Simulation summary

K2AuBrCl3 (space group Amm2)
functional: optB88-vdW
remark: doubtful: it includes the strain energy of another functional's geometry
energy of mixing from K2AuBr4 and K2AuCl4 in the P4/mmm structure: -0.634 meV/atom